First-principles data

non-crystalline Ga-Zn oxide of metal composition Ga:Zn = 5:1, O atom (bonded to 2 Ga and 2 Zn; 3.25 Å from the defect) at interstitial H (charge +1; as a hydroxyl; nearest metals Ga at 2.5 Å, Zn at 2.6 Å, Ga at 2.8 Å, Ga at 3.4 Å and Zn at 3.5 Å) by r2SCAN (remark: not checked against measurements; a learned potential made the glass; includes a lasting rearrangement of the glass; without the cell's charged background, about 0.2 eV higher per unit of positive charge; with the core hole its sign may differ) → initial-state O 1s binding energy relative to the average for oxygen in the defect-free film 0.19 eV, initial-state contribution to the O 1s binding energy shift, referenced to the same atom with no defect present -0.26 eV
wurtzite GaN(0001) sandwiched between short-circuited B-terminated ZrB2(0001) electrodes, film thickness 8 cation planes, AlB2-structured ZrB2 strained in-plane to match the film, atomically sharp interfaces, single-domain state by r2SCAN+rVV10 (remark: not checked against measurements; a band edge is near the Fermi level in r2SCAN+rVV10, so carriers may spill into the film) → out-of-plane polarisation at the film centre normalised to the bulk value 102 %
glassy InGaZnO4, interstitial H (charge 0; as H on metal; nearest metals Zn at 1.7 Å, Zn at 1.7 Å, Ga at 3.1 Å, Ga at 3.2 Å and Zn at 3.4 Å) by r2SCAN (remark: not checked against measurements; a learned potential made the glass; the structure isn't a minimum in HSE06; this form is never the stable one in HSE06) → rms width of the whole ESR spectrum from In, Ga and H hyperfine coupling 8.5 mT, root-mean-square width of the entire electron spin resonance spectrum arising from indium, gallium and hydrogen hyperfine interactions (neglecting the nucleus that broadens it most) 4.7 mT, spin-density participation ratio normalised to a cell of about 170 atoms 0.097
polar Pca2₁ ZrO2 containing Al on 6.25% of cation sites together with compensating O-site vacancies on 1.56% of O sites, (111) film, ε_xx = ε_yy = +2%, single SQS cell (Zr30Al2O63), lowest unconstrained switching pathway found, 32 f.u. switched by r2SCAN+rVV10 (remark: not checked against measurements; the polar phase is strongly distorted) → energy barrier for polarization reversal 60.4 meV per formula unit